First-principles data

La2AlSn [No. 38]
functional: hybrid DFT (HSE06)
bulk modulus: 55 GPa

L12 TaRh3 [Pm-3m]
functional: RPA@r2SCAN
formation energy: -0.62 eV per atom

V2ZnN [No. 194], on the lattice of Ti2ZnN
functional: WC
density of states within about 0.2 eV of the Fermi level: 0.690 states/eV per atom

Cu2GaScS4 [No. 121]
functional: DFT-LDA
formation energy: -0.97 eV per atom

Lu3CuO6 [No. 2]
functional: r2SCAN+D4
remark: doubtful
static dielectric constant: 16.1

In2B3As4Sb [No. 8]
functional: DFT (r2SCAN)
density: 5.782 g/cm³
mean distance to the nearest neighbour: 2.210 Å
lattice constant a: 12.29 Å
lattice constant b: 3.762 Å
lattice constant c: 9.494 Å
β of the conventional cell: 116.6 °

PdAl2 [No. 189]
functional: MACE-MPA-0 (machine-learned potential)
formation energy: -0.62 eV per atom

In2Ga5Sb7 [No. 160]
functional: PET-OMAD-S (machine-learned potential)
elastic constant C44: 20.03 GPa
Poisson's ratio (Hill average): 0.279
Vickers hardness (empirical estimate): 3.522 GPa
longitudinal speed of sound in a polycrystal: 3.682 km/s
transverse speed of sound in a polycrystal: 2.038 km/s
elastic Debye temperature: 217.0 K

SrCu [No. 166]
functional: r2SCAN+SOC
density of states within about 0.2 eV of the Fermi level: 0.539 states/eV per atom
mean Fermi velocity: 5.208 10⁵ m/s

antiperovskite La3InO [Pm-3m]
functional: DFT-LDA
Poisson's ratio (Hill average): 0.277
longitudinal speed of sound in a polycrystal: 4.251 km/s
transverse speed of sound in a polycrystal: 2.362 km/s
elastic Debye temperature: 269.7 K

RhAlF6 [No. 148]
functional: PET-OMat-S (machine-learned potential)
volume: 11.8 Å³ per atom

Ti2Ge [No. 194]
functional: DFT-LDA
volume: 14.8 Å³ per atom

Pb2Si3C4Ge [No. 160], at 6 GPa
functional: DFT (r2SCAN)
lowest optical phonon at the zone centre (negative if imaginary): 46.47 cm⁻¹

lime (calcium oxide), -2% biaxial strain in the (111) plane
functional: rigid-ion Morse (force field)
energy relative to the unstrained cell: 6.443 meV/atom
mean in-plane stress, positive in tension: -3.885 GPa

SrThCl6 [No. 148], +0.75% shear strain between [11-20] and [0001]
functional: DFT (r2SCAN)
lowest optical phonon at the zone centre (negative if imaginary): 51.66 cm⁻¹
mean electronic relative permittivity: 2.764
long-wavelength refractive index (mean over directions): 1.662

Mn2InB2 [Cmmm]
functional: rVV10
density of states within about 0.4 eV of the Fermi level: 0.711 states/eV per atom